DFT results

* Hf6FeZn2 (space group P-62m): r2SCAN meta-GGA nearest neighbours (Hf–Fe) 2.56 Å, nearest neighbours (Hf–Zn) 2.90 Å
* Y(TeO3)F (space group P2_1/m): r2SCAN meta-GGA nearest neighbours (Te–O) 1.84 Å, nearest neighbours (Y–F) 2.20 Å
* Ag2CuF5 (space group Pbam): r2SCAN meta-GGA nearest neighbours (Cu–F) 1.89 Å, nearest neighbours (Ag–F) 2.28 Å
* SrSbAs (space group Cm): r2SCAN+rVV10 nearest neighbours (Sb–As) 2.71 Å, nearest neighbours (Sr–As) 3.23 Å
* Rb4La3ScSe8 (space group R-3m): r2SCAN+rVV10 nearest neighbours (Sc–Se) 2.81 Å, nearest neighbours (La–Se) 2.99 Å, nearest neighbours (Rb–Se) 3.40 Å
* GdInO3 (space group Pnma): r2SCAN meta-GGA nearest neighbours (In–O) 2.14 Å, nearest neighbours (Gd–O) 2.26 Å
* Au3Sb (space group Pnma): r2SCAN meta-GGA nearest neighbours (Au–Au) 2.78 Å, nearest neighbours (Au–Sb) 2.84 Å
* Li4AsF (space group Cmc2_1): r2SCAN meta-GGA nearest neighbours (Li–F) 1.85 Å, nearest neighbours (Li–As) 2.56 Å
* Cu3CrO6 (space group R-3): r2SCAN meta-GGA nearest neighbours (Cr–O) 1.88 Å, nearest neighbours (Cu–O) 1.88 Å
* ZrReSi (space group P-62m): r2SCAN meta-GGA nearest neighbours (Re–Si) 2.46 Å, nearest neighbours (Zr–Si) 2.73 Å
* C14 Laves phase ZrRe2: r2SCAN meta-GGA nearest neighbours (Re–Re) 2.56 Å, nearest neighbours (Zr–Re) 3.08 Å
* PdAs (space group Pnma): r2SCAN meta-GGA nearest neighbours (Pd–As) 2.56 Å